First-principles data

According to r2SCAN+rVV10, rock-salt SnAs (Fm-3m) (remark: doubtful: it includes the strain energy of another functional's geometry) has an enthalpy of formation of -0.10 eV/atom.
At the PBEsol level, tetragonal CaSr (P4/mmm) shows an enthalpy of formation of 0.02 eV/atom.
At the PBE level, tetragonal SnZr$_{2}$Ba$_{3}$O$_{9}$ (P4/mmm) shows an enthalpy of formation of -2.93 eV/atom.
At the MACE-MPA-0 (machine-learned potential) level, Li6CoCl8 (Fm-3m) shows an enthalpy of formation of -1.66 eV/atom.
At the AM05 level, cubic Zn$_{3}$Au (Pm$\bar{3}$m) shows an enthalpy of formation of -0.13 eV/atom. Experiment gives Zn3Au (Pm-3n) a formation enthalpy of -93.8 kJ/mol (298 K).
At the PBE level, tetragonal ReMoB$_{2}$ (I4$_{1}$md) shows an enthalpy of formation of -0.28 eV/atom.
At the SevenNet-l3i5 (machine-learned potential) level, orthorhombic SnSiO$_{4}$ (C222$_{1}$) shows an enthalpy of formation of -2.04 eV/atom.
According to PBEsol, orthorhombic AlCsSTe (Pmm2) has an enthalpy of formation of -0.81 eV/atom.
According to PBE, Mn3Ni3AsP2 (P-62m) (remark: not the ground state) has an enthalpy of formation of -0.43 eV/atom.
At the PET-MAD-S 1.6 (machine-learned potential) level, tetragonal Na$_{2}$ClF (P4/mmm) shows an enthalpy of formation of -2.40 eV/atom.
According to optB88-vdW, SnZrS4 (P3m1) (remark: doubtful: it includes the strain energy of another functional's geometry) has an enthalpy of formation of -1.10 eV/atom.
According to PBEsol, HfMoTiN3 (Imm2) has an enthalpy of formation of -1.44 eV/atom.
According to PBEsol, a sheet of In3SbTe6 has an enthalpy of formation of -0.18 eV/atom.
According to PBEsol, tetragonal yttrium niobate (P4/nbm) has an enthalpy of formation of -3.29 eV/atom.
According to PBEsol, monoclinic K$_{5}$RbCl$_{6}$ (C2/m) has an enthalpy of formation of -2.00 eV/atom.
According to PBEsol, trigonal Sn$_{7}$Cu$_{3}$Ni$_{4}$ (P3m1) has an enthalpy of formation of 0.20 eV/atom.
At the PBEsol level, hexagonal tin carbide (P6$_{3}$mc) shows an enthalpy of formation of 0.75 eV/atom.
According to SevenNet-l3i5 (machine-learned potential), tetragonal Al$_{2}$SbBi (P$\bar{4}$m2) has an enthalpy of formation of -0.05 eV/atom.
According to SevenNet-0 (machine-learned potential), orthorhombic B$_{4}$N$_{3}$As (Amm2) (remark: doubtful: it includes the strain energy of another functional's geometry) has an enthalpy of formation of -0.27 eV/atom.
At the MACE-MPA-0 (machine-learned potential) level, monoclinic SnZnSi$_{2}$O$_{7}$ (C2) shows an enthalpy of formation of -2.37 eV/atom.
At the SCAN level, polar orthorhombic hafnium oxide (Pca2$_{1}$) shows an enthalpy of formation of -3.90 eV/atom. In experiments on HfO2 (phase not stated), the formation enthalpy is -271 kcal/mol (298 K).
According to PBE+D3(BJ), MoWSSe3 (P3m1) has an enthalpy of formation of -0.72 eV/atom.
According to PBEsol, FeSi-type RuGe has an enthalpy of formation of -0.32 eV/atom.
According to PBE, rhombohedral Sn$_{3}$MoS$_{8}$ (R$\bar{3}$m) has an enthalpy of formation of -0.37 eV/atom.
According to SevenNet-l3i5+D3(BJ) (machine-learned potential), orthorhombic Ti$_{2}$SnBaO$_{6}$ (Imm2) has an enthalpy of formation of -2.75 eV/atom.
According to PBE, monoclinic Zr$_{3}$HfSi$_{2}$Ge$_{2}$ (Pm) has an enthalpy of formation of -0.84 eV/atom.
According to MS2, tetragonal SnKO$_{3}$ (P4mm) (remark: doubtful: it includes the strain energy of another functional's geometry) has an enthalpy of formation of -1.23 eV/atom.
At the r²SCAN level, trigonal TaWTe$_{4}$ (P$\bar{3}$m1) (remark: doubtful: it includes the strain energy of another functional's geometry) shows an enthalpy of formation of -0.21 eV/atom.
At the rev-vdW-DF2 level, HfV2O6 (C222) (remark: doubtful: it includes the strain energy of another functional's geometry) shows an enthalpy of formation of -2.72 eV/atom.
According to PBE, monoclinic Hf$_{2}$GeSiO$_{8}$ (Pm) (remark: doubtful: it includes the strain energy of another functional's geometry) has an enthalpy of formation of -2.73 eV/atom.
At the MACE-MPA-0 (machine-learned potential) level, orthorhombic GaTlTeSe (Ama2) shows an enthalpy of formation of -0.48 eV/atom.
At the LDA level, monoclinic AlInO$_{3}$ (C2/m) (remark: doubtful: it includes the strain energy of another functional's geometry) shows an enthalpy of formation of -2.50 eV/atom.